DFT results

Within DFT-r2SCAN, a 2D sheet of vanadium(III) oxychloride (Pmmn) (1 monolayer) is found to have an ionization potential (IP) of 5.62 eV.

The (11-20) surface plane of cesium hexafluorostannate (P-3m1) (6.3 Å thick film) was studied in DFT-PBEsol, where its ionization potential (IP) equals 7.70 eV.

Within DFT-PBEsol, the (001) surface of ZnSnO3 (C2/m) (17.7 Å film) is found to have an ionization potential (IP) of 7.73 eV.

A 2D sheet of In3TeSeS was studied in HSE06@PBE (remark: doubtful), where its ionization potential (IP) equals 6.19 eV.